DFT results

| Compound | Case | Method | Remark | Areal density of O(film)–W(electrode) contacts [per nm²] | min. contact length (film O to electrode W) [Å] | Average contact length d_avg from oxygen in the film to tungsten in the electrode [Å] | Areal density of V(film)–W(electrode) contacts [per nm²] | min. contact length (film V to electrode W) [Å] | Average contact length d_avg from vanadium in the film to tungsten in the electrode [Å] |
|---|---|---|---|---|---|---|---|---|---|
| short-circuited W(110)/Hf0.5Zr0.5O2(001)/W(110) capacitor with a polar Pca2_1 film | 8 cation planes thick, ordered alloy, bcc W strained to fit the film, abrupt single-domain model, polarization counted from cubic fluorite, with V in place of all the outermost cations and 1/2 O added for each outermost cation at its top interface, polarized away from the top interface, at the interface that the polarization points away from | r2SCAN+rVV10 | not checked against measurements; the film reconstructed here | 30.3 | 2.01 | 2.14 | 22.7 | 2.57 | 3.19 |